Compound; System; Method; Remark; Result
amorphous InGaZnO4 quenched at 3 K/ps; Ga atom (bonded to 5 O at 1.90 to 2.02 Å), defect-free quenched configuration #8; LAK on r2SCAN geometries; "such values missed their lab check; a learned potential made the glass"; ⁷¹Ga NMR quadrupolar coupling parameter C_Q 10.3 MHz
hydroxylated (101) surface of α-cristobalite SiO2, 4.9 OH nm⁻², all single silanols; "reaction O-TaCl4* + ZnEt2 → O-TaEtCl3* + ZnEtCl (ligand swap with a co-reactant; following O-H* + TaCl5 → O-TaCl4* + HCl; the grafted Ta is bonded to one O and one OH of the surface), surface supercell of 1.63 nm²"; RPBE//r2SCAN+rVV10; not checked against measurements; "E_ads of the unreacted molecule (negative = bound) 0.59 eV; overall reaction energy, from separated reactants to separated products -0.43 eV; reaction energy ΔE, separated reactants → separated products, at the most favorable site found -0.25 eV; energy change from separated reactants to products still adsorbed on the surface 0.28 eV; E_des of the gaseous product -0.70 eV"
Si DB with N_2O backbonding near the Si4O5N2/Si(001) interface; 1.9 Å into the amorphous Si4O5N2 from interface 1, total charge 0, reaction: Si• + H2O → Si-OH + H; RPBE + transition-state theory with a kT/h prefactor; "one path at one site in one model; an end point may not be fully relaxed; more than one step, with one saddle converged; not checked against measurements"; "log10 k_−1 (k_−1 in s⁻¹, reverse step, ZPE-corrected) at 125 °C 6.2; log10 k_−1 (k_−1 in s⁻¹, reverse step, ZPE-corrected) at 400 °C 9.1"
ClF3 adsorbate on non-crystalline HfO2 with an areal density of 6.7 OH groups per nm²; coverage 0.84 per nm², reacted: split into FCl (unbound) and 2 × F (on Hf), 2 Cl-F bonds opened; HSE06-D3//r2SCAN+rVV10; "not checked against measurements; one small patch, and a learned potential made the glass; other products may be lower"; reactive adsorption energy E_ads vs. gas-phase adsorbate (more negative = stronger binding) -3.18 eV
4H-SiC; complex of H at an interstitial site and O at an interstitial site, 4H polytype, charge 0, spin 1/2, about C1 symmetry, nucleus: Si with 3 C at 1.83 to 1.89 Å and 1 O at 1.87 Å, with the most spin; r2SCAN on HSE06 geometries; "this charge is never the stable one; the isotropic part lacks core polarization"; "²⁹Si isotropic hf coupling (Axx + Ayy + Azz)/3 -48.6 MHz; ²⁹Si dipolar hyperfine coupling T (A∥ = a_iso + 2T) -25.2 MHz"
Ti substituting for Si at the coincidence interface of C54 TiSi2(001) with two sheets of graphene; one antisite atom per 0.59 nm², matched at 1:4 surface cells, rotated by 0.1°, graphene strained by -2.8% and -3.4%, with a the shortest axis and c the longest; r2SCAN+rVV10; "not checked against measurements; an idealized interface, with no sites tried inside the graphene"; solute binding energy at the most stable site relative to a substitutional site in bulk TiSi2, negative if bound -1.84 eV
the gas-phase dissociative electron attachment e⁻ + ReO2Me → ReO2⁻ + CH3; -; CCSD(T)//ωB97X-D3(BJ); "not checked against measurements; some of this molecule's thresholds have a large triples correction"; thermochemical threshold at 0 K 0.92 eV
a shorted capacitor of tetragonal (P4mm) PbTiO3 (001) between SrO-ended SrRuO3(001) electrodes; 17 cation planes thick, ending in TiO2, cubic perovskite SrRuO3 strained to fit the film, abrupt single-domain model, with Zr in place of all the outermost cations at its top interface, polarized away from the top interface; r2SCAN+rVV10; "not checked against measurements; carriers spilled into the film in r2SCAN+rVV10, so barriers and fields reflect a pinned band edge, not the interface"; Pz(film center)/Pz(bulk) 74 %